{"compound": "LuPd2Ge", "space_group": "Pnma", "method": "r2SCAN", "absorptive part of the interband relative permittivity at 3 eV": 12, "absorptive part of the interband relative permittivity at 5 eV": 7.2}
{"compound": "AuPd₃Hf₂", "space_group": "P4mm", "method": "r2SCAN", "absorptive part of the interband relative permittivity at 0.5 eV": 54, "absorptive part of the interband relative permittivity at 0.75 eV": 22, "absorptive part of the interband relative permittivity at 1 eV": 19, "absorptive part of the interband relative permittivity at 1.25 eV": 14, "absorptive part of the interband relative permittivity at 1.5 eV": 9.2, "absorptive part of the interband relative permittivity at 2 eV": 6.9}
{"compound": "Sn₃AuSb₂", "space_group": "Immm", "method": "r2SCAN+rVV10", "absorptive part of the interband relative permittivity at 0.5 eV": 111, "absorptive part of the interband relative permittivity at 0.75 eV": 95, "absorptive part of the interband relative permittivity at 1 eV": 84, "absorptive part of the interband relative permittivity at 1.25 eV": 61, "absorptive part of the interband relative permittivity at 1.5 eV": 44, "absorptive part of the interband relative permittivity at 2 eV": 23}
{"compound": "AlNb₁₄Ta", "space_group": "P4/mmm", "method": "r2SCAN", "absorptive part of the interband relative permittivity at 0.5 eV": 97, "absorptive part of the interband relative permittivity at 0.75 eV": 75, "absorptive part of the interband relative permittivity at 1 eV": 52, "absorptive part of the interband relative permittivity at 1.25 eV": 40, "absorptive part of the interband relative permittivity at 1.5 eV": 30, "absorptive part of the interband relative permittivity at 2 eV": 18}
{"compound": "IrRh₂Ta₃", "space_group": "P4/mmm", "method": "r2SCAN", "absorptive part of the interband relative permittivity at 0.5 eV": 38, "absorptive part of the interband relative permittivity at 0.75 eV": 22, "absorptive part of the interband relative permittivity at 1 eV": 15, "absorptive part of the interband relative permittivity at 1.25 eV": 13, "absorptive part of the interband relative permittivity at 1.5 eV": 12, "absorptive part of the interband relative permittivity at 2 eV": 22}
{"compound": "ScAu2Ga", "space_group": "P63/mmc", "method": "r2SCAN", "absorptive part of the interband relative permittivity at 3 eV": 14, "absorptive part of the interband relative permittivity at 5 eV": 8.7}
{"compound": "Mg₂Nd", "space_group": "Fd3̄m", "method": "r2SCAN", "absorptive part of the interband relative permittivity at 3 eV": 12, "absorptive part of the interband relative permittivity at 5 eV": 5.0}
{"compound": "Ti₃Si", "space_group": "P6₃/mmc", "method": "r2SCAN", "absorptive part of the interband relative permittivity at 3 eV": 12, "absorptive part of the interband relative permittivity at 5 eV": 9.1}